First-principles data

Nb$_{2}$MoGa$_{2}$ [P4/mbm, no. 127]; DFT (PBEsol); near-Fermi-level density of states (DOS, window half-width ≈ 0.2 eV): 0.358 states/eV per atom
Ti$_{3}$ZnAl [Cmcm, no. 63], (110) facet, slab thickness = 7.6 Å; hybrid DFT (HSE06); near-Fermi-level density of states (DOS, window half-width ≈ 0.2 eV): 0.720 states/eV per atom
Co$_{3}$Si [Pmmn, no. 59], (100) facet, slab thickness = 7.9 Å; DFT-LDA; near-Fermi-level density of states (DOS, window half-width ≈ 0.2 eV): 1.196 states/eV per atom; spin polarisation near the Fermi level: -50.56 %; maximum spin magnetic moment on a single atom: 1.221 μB
Ag8Cu [P-31m], (0001) surface, 6.9 Å film; hybrid DFT (HSE06) (remark: doubtful); near-Fermi-level density of states (DOS, window half-width ≈ 0.2 eV): 0.235 states/eV per atom
Ca$_{3}$RhIn$_{3}$Ge$_{2}$, (10-10) thin film, approximately 13 Å thick, indexed in the ordered unit cell, with Sr on the outermost Ca sites; DFT-LDA; near-Fermi-level density of states (DOS, window half-width ≈ 0.2 eV): 0.654 states/eV per atom
TaPt$_{3}$Ni [C2/c, no. 15], (001) facet, slab thickness = 6.7 Å; DFT (PBEsol); near-Fermi-level density of states (DOS, window half-width ≈ 0.2 eV): 0.935 states/eV per atom
AuAg$_{2}$ [Immm, no. 71], (100) facet, slab thickness = 10.0 Å; WC (remark: doubtful); near-Fermi-level density of states (DOS, window half-width ≈ 0.2 eV): 0.253 states/eV per atom
VCu$_{2}$ [P6/mmm, no. 191], (10-10) facet, slab thickness = 14.3 Å; hybrid DFT (HSE06); near-Fermi-level density of states (DOS, window half-width ≈ 0.2 eV): 0.373 states/eV per atom
Zr$_{8}$NO$_{2}$ [P-3m1, no. 164], (10-10) facet, slab thickness = 11.7 Å; HSE03; near-Fermi-level density of states (DOS, window half-width ≈ 0.2 eV): 0.723 states/eV per atom
MoRu$_{2}$ [P6$_{3}$/mmc, no. 194]; hybrid DFT (HSE06); near-Fermi-level density of states (DOS, window half-width ≈ 0.2 eV): 0.746 states/eV per atom
TaCo [Cmcm, no. 63], (010) facet, slab thickness = 8.3 Å; r2SCAN+rVV10; near-Fermi-level density of states (DOS, window half-width ≈ 0.2 eV): 1.050 states/eV per atom
Sr$_{3}$YZn$_{4}$ [P4/mmm, no. 123], (110) facet, slab thickness = 7.9 Å; hybrid DFT (HSE06) (remark: doubtful); near-Fermi-level density of states (DOS, window half-width ≈ 0.2 eV): 0.794 states/eV per atom
AuAg$_{4}$Zn$_{4}$ [I4/mmm, no. 139]; AM05; near-Fermi-level density of states (DOS, window half-width ≈ 0.2 eV): 0.271 states/eV per atom
TaCoNi$_{2}$, (100) thin film, approx. thickness 7 Å, Fe instead of the outermost Co; hybrid DFT (HSE06); near-Fermi-level density of states (DOS, window half-width ≈ 0.2 eV): 0.442 states/eV per atom; spin polarisation near the Fermi level: 24.92 %; maximum spin magnetic moment on a single atom: 2.940 μB
HfAlC$_{2}$ [P4/mmm, no. 123], (110) facet, slab thickness = 6.8 Å; DFT (r2SCAN); near-Fermi-level density of states (DOS, window half-width ≈ 0.2 eV): 0.606 states/eV per atom
ZrCuSn [P63mc], (11-20) surface, 6.6 Å film; r2SCAN+D3(BJ)-ATM; near-Fermi-level density of states (DOS, window half-width ≈ 0.2 eV): 0.754 states/eV per atom
Ta$_{3}$NbC$_{2}$N$_{2}$ [P-6m2, no. 187], (11-20) facet, slab thickness = 6.0 Å; hybrid DFT (HSE06); near-Fermi-level density of states (DOS, window half-width ≈ 0.2 eV): 0.439 states/eV per atom
MgIrAgIn [F-43m, no. 216], (110) facet, slab thickness = 9.1 Å; DFT (PBEsol); near-Fermi-level density of states (DOS, window half-width ≈ 0.2 eV): 0.385 states/eV per atom
CmAs, (001) thin film, thickness ca. 12 Å, Cm → Sn substitution at the outermost Cm positions; DFT (r2SCAN); near-Fermi-level density of states (DOS, window half-width ≈ 0.2 eV): 0.206 states/eV per atom; spin polarisation near the Fermi level: 29.34 %; maximum spin magnetic moment on a single atom: 6.546 μB
Sm$_{2}$BiO$_{2}$ [I4/mmm, no. 139]; DFT (r2SCAN); near-Fermi-level density of states (DOS, window half-width ≈ 0.2 eV): 1.189 states/eV per atom; spin polarisation near the Fermi level: 89.94 %; maximum spin magnetic moment on a single atom: 4.986 μB
MgTaRu$_{2}$ [Fm-3m, no. 225], (110) facet, slab thickness = 8.8 Å; DFT (PBEsol); near-Fermi-level density of states (DOS, window half-width ≈ 0.2 eV): 0.860 states/eV per atom
Mg$_{4}$Sc$_{5}$Rh [P4/mmm, no. 123]; AM05 (remark: doubtful); near-Fermi-level density of states (DOS, window half-width ≈ 0.2 eV): 0.986 states/eV per atom
Sc$_{3}$As$_{2}$S [P-3m1, no. 164], (10-10) facet, slab thickness = 6.5 Å; DFT (PBEsol); near-Fermi-level density of states (DOS, window half-width ≈ 0.2 eV): 0.957 states/eV per atom
YbPtGe [Pnma, no. 62], (010) facet, slab thickness = 4.4 Å; DFT (PBEsol); near-Fermi-level density of states (DOS, window half-width ≈ 0.2 eV): 2.836 states/eV per atom